DFT results

crystal & space group & functional & result \\
\hline
H6 K2 Pt1 S6 & P$\bar{3}$, trigonal & r2SCAN+rVV10 & ab-plane effective electron mass 0.86 mₑ; m$_{e}$* along c 4.1 mₑ \\
sodium actinium tantalum oxide (NaAc$_{2}$TaO$_{6}$) & P2$_{1}$/c, monoclinic & r2SCAN & effective mass of electrons along the crystallographic b axis 1.4 mₑ; electron m* at 8° relative to the a–b plane normal 3.0 mₑ; effective mass m$_{n}$* for electrons 8° away from the a axis 5.5 mₑ \\
C$_{12}$H$_{19}$NNiSi & P$\bar{1}$, triclinic & r2SCAN+rVV10 & effective mass of electrons along the crystallographic b axis 4.3 mₑ; electron effective mass at 11° from [101] 30 mₑ \\
K2CuBr4 & P4/mmm & r2SCAN+rVV10 & ab-plane effective electron mass 5.3 mₑ \\
F9 O3 V4 & P1, triclinic & r2SCAN+U & electron effective mass at 30° from [01$\bar{1}$] 10 mₑ; effective mass m$_{n}$* for electrons 6° away from the a axis 23 mₑ \\
francium palladium fluoride (FrPd$_{2}$F$_{5}$) & Imma, orthorhombic & r2SCAN & m$_{e}$* along c 3.4 mₑ; a-axis electron effective mass 5.6 mₑ; effective mass of electrons along the crystallographic b axis 5.7 mₑ \\
C$_{8}$H$_{12}$O$_{4}$ & P$\bar{1}$, triclinic & r2SCAN+rVV10 & effective mass m$_{n}$* for electrons 23° away from the a axis 4.2 mₑ; electron effective mass at 15° from [10$\bar{1}$] 8.7 mₑ; m$_{e}$* at 16° from the (010) plane normal 37 mₑ \\
magnesium molybdenum oxide (MgMoO$_{4}$) & C2/c, monoclinic & r2SCAN+rVV10 & effective mass m$_{n}$* for electrons 10° away from the a axis 1.9 mₑ; effective mass of electrons along the crystallographic b axis 3.1 mₑ; electron m* at 10° relative to the a–b plane normal 3.8 mₑ \\
barium nickel indium oxide (BaNi$_{2}$In$_{8}$O$_{15}$) & Cmc2$_{1}$, orthorhombic & r2SCAN+U & effective mass of electrons along the crystallographic b axis 0.25 mₑ; m$_{e}$* along c 0.25 mₑ; a-axis electron effective mass 0.26 mₑ \\
cesium scandium molybdenum oxide (CsScMo$_{2}$O$_{8}$) & P$\bar{3}$m1, trigonal & r2SCAN & ab-plane effective electron mass 1.0 mₑ; m$_{e}$* along c 4.5 mₑ \\
strontium calcium telluride (SrCa$_{4}$Te$_{5}$) & I4/mmm, tetragonal & r2SCAN+rVV10 & ab-plane effective electron mass 0.35 mₑ; m$_{e}$* along c 0.41 mₑ \\
rubidium magnesium cadmium antimonide (RbMg$_{3}$CdSb$_{3}$) & Pmm2, orthorhombic & r2SCAN+rVV10 & a-axis electron effective mass 0.19 mₑ; effective mass of electrons along the crystallographic b axis 0.26 mₑ; m$_{e}$* along c 1.4 mₑ \\
K$_{2}$Mg(SeO$_{4}$)$_{2}$·6H$_{2}$O & P2$_{1}$/c, monoclinic & r2SCAN & a-axis electron effective mass 0.61 mₑ; out-of-plane (⊥ ab) electron effective mass m* 0.66 mₑ; effective mass of electrons along the crystallographic b axis 0.67 mₑ \\
Li2 O6 Pd1 Te1 & R3, rhombohedral & r2SCAN & ab-plane effective electron mass 3.5 mₑ; m$_{e}$* along c 11 mₑ \\
rubidium indium bromide (RbInBr$_{2}$) & Pmmn, orthorhombic & r2SCAN+rVV10 & effective mass of electrons along the crystallographic b axis 0.33 mₑ; a-axis electron effective mass 0.70 mₑ; m$_{e}$* along c 4.2 mₑ \\
C$_{13}$H$_{12}$Br$_{2}$N$_{4}$OZn & P$\bar{1}$, triclinic & r2SCAN+rVV10 & electron effective mass at 10° from [01$\bar{1}$] 2.5 mₑ; electron effective mass at 32° from [011] 7.9 mₑ; effective mass m$_{n}$* for electrons 11° away from the a axis 21 mₑ \\